Simulation summary

[RPBE + transition-state theory with r2SCAN vibrations] orthorhombic TiSi2 in Cmcm, off-stoichiometric, +0.2 at.% Si (remark: the same calculation in r2SCAN missed its lab check on diffusion in compounds; leaves out a mechanism that could be faster; a lower path may exist): Ea of the formula-unit net-transport diffusivity (not tracer) at 300 °C, ∥ c = 3.39 eV, common logarithm of the c-axis net-transport diffusivity (not the tracer value) of whole formula units in cm²/s at 100 °C = -45.8, common logarithm of the c-axis net-transport diffusivity (not the tracer value) of whole formula units in cm²/s at 300 °C = -29.8, common logarithm of the c-axis net-transport diffusivity (not the tracer value) of whole formula units in cm²/s at 400 °C = -25.4